the reaction Ir(cyclo[C(CH2)CHCHCHCH])* → Ir* + cyclo[C(CH2)CHCHCHCH]* on Ir(100)
functional: optB88-vdW//rev-vdW-DF2
remark: this method puts whole depositions too far uphill; an adsorbate's ring lies on the surface, and has nearly left its metal
reaction energy with each species adsorbed separately: -0.03 eV

zincblende InP (F-43m), Be–Mg defect pair (BeIn–MgIn), most favourable atomic arrangement for each defect charge
functional: DD-r2SCAN
remark: the pair may not be bound
trap level Et − Ev (0/2-): 0.24 eV
pressure coefficient of ε(0/-2) − EV: -48 meV/GPa
pressure coefficient of the depth of the (0/-2) charge transition level below the conduction band edge: 136 meV/GPa

bilayer of BiTeI (Te-Bi-I from the bottom) on BiTeI (I-Bi-Te from the bottom) in AcB CaB stacking, stacking listed bottom to top, anions in uppercase
functional: LDA
remark: not checked against measurements
calculated energy band gap: 0.99 eV

amorphous gallium-zinc oxide (1:2 Ga:Zn), O atom (bonded to 4 Zn; 2.68 Å from the defect) at an O vacancy holding one H (charge -1; as H on metal; the missing O was bonded to 1 Ga and 3 Zn; nearest metals Zn at 1.3 Å, Ga at 1.7 Å, Zn at 2.0 Å, Zn at 2.1 Å and Zn at 3.2 Å)
functional: HSE06 on r2SCAN geometries
remark: such values missed their lab check; a learned potential made the glass; it may ionize in a larger cell; metals trap two of the electrons, and in HSE06 such forms are almost never as stable as charge +1
C_Q(¹⁷O): 3.37 MHz

an interstitial O at the 180° domain wall on (100) in polar orthorhombic (Pca21) HfO2, with the tetragonal pattern reversed and the polar layers in register, charge -2, defect at (0, 0, 0.5) of the non-polar parent's cell, one defect per 51 Å² of wall
functional: r2SCAN on r2SCAN+rVV10 geometries
remark: not checked against measurements; the interstitial leaves its cage as the wall passes; the defect changes its form as the wall passes; uncorrected for its images' field, which can attract the wall
magnitude of the defect energy difference between the two domains: 0.001 eV

bare cubic TaN(100), distorted, Cl atom (bonded to Ta of the surface) of reacted InCl3 (split into Cl2In (on Ta) and Cl (on Ta)), coverage 0.65 per nm²
functional: r2SCAN on r2SCAN+rVV10 geometries
remark: the thin slab distorts; the surface is metastable, as it has a lower form; other products may be lower
Bader atomic charge q(Cl) in the electronic ground state: -0.65 e
Bader charge on Cl in the core-hole state, including the charge of the hole: 0.00 e
increase in the adsorbate's Bader electron population with the core hole (an overestimate of the charge transfer): 0.51

missing Si atom close to the Si3N4/Si(001) heterointerface, 3.8 Å from interface 1 on the Si side
functional: HSE06
remark: one site in one model; the defect moves or rebonds away from this site; includes a wider rearrangement of the stack; the carrier is trapped on other atoms nearby; this method missed its lab check
energy of the +2/0 charge transition level above the valence-band maximum of silicon: 0.11 eV

reaction TiCpNCl3* → TiCpCl3* + N* on N/Ti-terminated TiN(100)
functional: harmonic transition-state theory on r2SCAN+rVV10//rev-vdW-DF2
remark: the same calculation in rev-vdW-DF2 missed its lab check on barriers; no saddle was found on the path
base-10 logarithm of the forward reaction rate constant in s⁻¹ at 200 °C: -15.6
base-10 logarithm of the forward reaction rate constant in s⁻¹ at 300 °C: -10.5
base-10 logarithm of the forward reaction rate constant in s⁻¹ at 400 °C: -6.9